Calculated properties

compound; symmetry; functional; density of states within about 0.2 eV of the Fermi level [states/eV per atom]; spin polarisation near the Fermi level [%]; largest spin moment on one atom [μB]
TiAg3; P6_3/mmc; HSE03; 0.493; 16.90; 1.534